Simulation summary

GGA-PBEsol run on Cd₄MgSe₅ [R3̄m, rhombohedral] finished: elastic stiffness c33 = 109.9 GPa, elastic stiffness c44 = 36.26 GPa, VRH Poisson's ratio = 0.294, vL (polycrystal) = 4.170 km/s, transverse acoustic velocity vT in polycrystalline form = 2.253 km/s, elastic Debye temperature θD = 267.6 K
GGA-PBEsol run on ZrPdAg2 [I4/mmm] finished: min. optical phonon freq. at Γ (imag. as negative) = 116.2 1/cm, e-ph resistivity at room temperature (I ∥ ab) = 36.76 μΩ cm, e-ph resistivity at room temperature (I ∥ c) = 114.1 μΩ cm, electron-phonon coupling strength λ = 0.575, average distance an electron travels between collisions at room temperature = 4.786 nm
GGA-PBEsol run on CsCoO2 [P4/nmm] (remark: not the ground state; doubtful: it relaxed to a cell whose proportions differ from the given one's by over 8%; without LO-TO splitting) finished: highest Γ-point phonon frequency = 718 1/cm
HSE06+D3 run on Al₄Br₂ClIS₄ [P1, triclinic] finished: density ρ = 2.688 g/cc, average nearest-neighbour interatomic distance = 2.256 angstrom, lattice parameter a = 7.442 angstrom, unit-cell parameter b = 7.390 angstrom, c-axis lattice parameter = 7.847 angstrom, mean nearest-neighbour distance of Cl = 2.085 angstrom
HSE06 run on BiBr₃Cl₃Li₂Rb [P1, triclinic], +1% equibiaxial strain in (100) finished: calculated smallest direct gap = 4.560 eV
HSE06+D3(BJ) run on monoclinic InSe [C2/m], +3.38% shear strain between [010] and [100] finished: calculated band gap Eg = 1.35 eV [experimental value: unstrained InSe (ε and β): band gap 1.25 eV (298 K, direct, approximate)]
HSE06 run on Ga2Al2P3Sb [P3m1] finished: calculated band gap Eg = 0.51 eV
rigid-ion Morse (force field) run on 2H-ScCuO2 [P63/mmc], +2.25% shear strain between [0001] and [11-20] finished: elastic strain energy = -0.186 meV atom⁻¹, stress in shear = -0.205 GPa
HISS+SOC run on CuPt₂W [P4/mmm, tetragonal], ε_biax = +1.5% in the (100) plane, all other strains zero finished: density of states N(E) averaged over approximately EF ± 0.2 eV = 0.287 states/eV per atom, ⟨vF⟩ = 7.310 10⁵ m/s, elastic strain energy = 11.11 meV atom⁻¹, average in-plane stress (tensile positive) = 7.893 GPa
HSE06 run on TaO (tantalum(II) oxide) [P4/nmm, tetragonal], fixed VO cell finished: density of states N(E) averaged over approximately EF ± 0.2 eV = 0.279 states/eV per atom, ⟨vF⟩ = 8.532 10⁵ m/s
EV93 run on Y3TaO7 [C2221] finished: average high-frequency dielectric constant = 4.359, long-wavelength refractive index n∞ averaged over polarisation directions = 2.088
r²SCAN+D3(BJ) run on Ga4Al4TeSe7 [P3m1], -2% uniaxial strain along [11-20] finished: average volume per atom = 25.1 Å3/atom
r²SCAN run on In4SiGe3O14 [R-3m] finished: static relative permittivity = 21.6
GGA-PBEsol run on TiMo2Pt2Al3 [P4mm] finished: ΔHf = -0.51 eV per atom
GGA-PBEsol run on AgPt₂SnSr [I4̄m2, tetragonal] finished: average volume per atom = 21.6 Å3/atom
SG4 run on MgSnN2 [I41/amd] finished: min. optical phonon freq. at Γ (imag. as negative) = 157.2 1/cm
r²SCAN+D3(BJ)-ATM run on GeMg₂O₈Sn₂ [C2, monoclinic] finished: min. optical phonon freq. at Γ (imag. as negative) = 137.1 1/cm, average high-frequency dielectric constant = 3.404, long-wavelength refractive index n∞ averaged over polarisation directions = 1.845
PET-OMAD-S (machine-learned potential) run on Ag₂BInSe₄ [I4̄, tetragonal] finished: average volume per atom = 22.8 Å3/atom
PET-OMAD-S+D3(BJ) (machine-learned potential) run on ZrSiC2 [P63mc] finished: average volume per atom = 13.0 Å3/atom
LDA run on In2PdNi [P4/mmm], +4.5% shear strain between [001] and [100] finished: density of states N(E) averaged over approximately EF ± 0.2 eV = 0.387 states/eV per atom, ⟨vF⟩ = 8.047 10⁵ m/s, elastic strain energy = 6.867 meV atom⁻¹, stress in shear = 3.158 GPa
r²SCAN run on SiN2 [Pa-3] finished: calculated band gap Eg = 5.75 eV
HSE06 run on Nb₄Pd [C2/m, monoclinic] finished: density of states N(E) averaged over approximately EF ± 0.2 eV = 0.661 states/eV per atom
r²SCAN-L run on HfMg₂O₆Ti [R3, rhombohedral] finished: average volume per atom = 10.7 Å3/atom
GGA-PBEsol run on CoCuSi₂Sr₂ [P4̄m2, tetragonal] finished: magnetic moment per atom = 0.05 μB/atom